First-principles data

Task: estimate the MACE-MPA-0 (machine-learned potential) result for Gd$_6$TaO$_{12}$ (gadolinium tantalum oxide) (space group R$\bar{3}$).
Answer: G$_{Hill}$ 60.89 GPa, Young's modulus (Voigt–Reuss–Hill average) 160.4 GPa, elastic constant C$_{11}$ 229.5 GPa, elastic constant C$_{12}$ 114.6 GPa, elastic constant C$_{13}$ 93.84 GPa and elastic constant C$_{33}$ 249.6 GPa

Task: estimate the DFT (r2SCAN) result for intermetallic Nb$_3$W (space group Immm) (at the lattice parameters of V$_3$W).
Answer: density of states within about 0.2 eV of the Fermi energy 0.695 states/eV per atom and average band velocity magnitude at E$_F$ 7.202 10⁵ m/s